DFT results

Crystal	System	Method	Remark	Result
interstitial O near the interface of non-crystalline Al2O3 on β-Ga2O3(-201)	0.7 Å into the β-Ga2O3 from interface 1, bonded to 3 Ga at charge +1, bonded to 3 Ga at charge -2	HISS	one site in one model; the defect moves or rebonds away from this site; its depth differs with its charge; the same calculation in HSE06 missed its lab check	effective correlation energy U (charge 0) 3.00 eV
V_Si near the interface of SiO2 on a strain-relaxed Si0.5Ge0.5(001) substrate	0.8 Å into the Si0.5Ge0.5 from interface 2, at a site bonded to 1 Ge + 2 O + 1 Si	HISS	one site in one model; includes a wider rearrangement of the stack; the same calculation in HSE06 missed its lab check	effective correlation energy U (charge +1) 0.35 eV
V_As close to the interface of Al2O3 and As-terminated In0.5Ga0.5As(001)	3.8 Å deep in In0.5Ga0.5As, measured from interface 1 (upper As-terminated (001) face of In0.5Ga0.5As against Al2O3), 2 Ga + 2 In neighbours	HISS	one site in one model; the defect moves or rebonds away from this site; includes a wider rearrangement of the stack; not converged with the cell's size; the same calculation in HSE06 missed its lab check	effective correlation energy U (charge -2) -0.73 eV
C_Si defect near the polar-face SiO2/4H-SiC interface	interface 2, 4H-SiC (000-1) (C face)/amorphous SiO2, d = 1.3 Å into the SiO2, site bonded to 4 O atoms	TASK	one site in one model; involves a charge that breaks a bond of the interface's own; the same calculation in HSE06 missed its lab check	effective correlation energy U (charge 0) 1.61 eV
Zn substituting for Al near the a-Al2O3/a-InGa3Zn2O8 interface	site in the amorphous InGa3Zn2O8 film, 0.2 Å off interface 1, CN = 5 (O)	HISS	one site in one model; involves a charge at which the stack's own anions bond to each other; the same calculation in HSE06 missed its lab check	effective correlation energy U (charge 0) -0.74 eV
near-interface H interstitial at SiO2 on GaN(1-100)	4.6 Å from interface 1 in a-SiO2, bonded to 1 O for q = +1 and to 1 Si for q = -1	DFT-HSE06	one site in one model; its depth differs with its charge; this method missed its lab check	effective correlation energy U (charge 0) -1.81 eV
V_N defect in the interface region of Si3N4 on GaN(1-100)	0.5 Å into GaN from interface 2, local environment 3 Ga + 1 Si	HISS	one site in one model; includes a wider rearrangement of the stack; not converged with the cell's size; the same calculation in HSE06 missed its lab check	effective correlation energy U (charge +1) 1.81 eV
V_N near the Si2N2O/Si(001) interface	site in the amorphous Si2N2O film, 0.4 Å off interface 1, CN = 3 (Si)	DFT-HSE06	one site in one model; this method missed its lab check	effective correlation energy U (charge 0) -0.74 eV
V_O near the interface of orthorhombic Hf0.5Zr0.5O2 with its (100) face on amorphous Al2O3	site in the amorphous Al2O3 film, 1.9 Å off interface 2, CN = 3 (Al)	DFT-r2SCAN	one site in one model; not converged with the cell's size; a lower structure may be missing; the same calculation in HSE06 missed its lab check	effective correlation energy U (charge +1) -1.35 eV
interstitial O near the Si(111)/SiO2 interface	0.6 Å deep in the Si from interface 1, bonds to 2 Si at charge 0 vs. 2 Si at charge -2	DFT-r2SCAN	one site in one model; its rebonding leaves an atom further out short of a bond; its depth differs with its charge; the same calculation in HSE06 missed its lab check	effective correlation energy U (charge -1) -2.21 eV
interstitial O near the interface of amorphous Al2O3 on bixbyite In2O3(001)	2.7 Å into the amorphous Al2O3 from interface 2, bonded to 1 Al + 1 In + 1 O at charge +2, bonded to 3 Al at charge -2	DFT-HSE06	one site in one model; the defect moves or rebonds away from this site; not converged with the cell's size; its depth differs with its charge; this method missed its lab check	effective correlation energy U (charge -1) -0.22 eV
O vacancy near the interface of amorphous Al2O3 on one-layer MoS2	site in the amorphous Al2O3 film, 5.3 Å off interface 2, CN = 3 (Al)	r2SCAN+rVV10	one site in one model; a nearby site is lower; a lower state of another sort isn't counted; not converged with the cell's size; a lower structure may be missing; the same calculation in HSE06 missed its lab check	effective correlation energy U (charge +1) -1.18 eV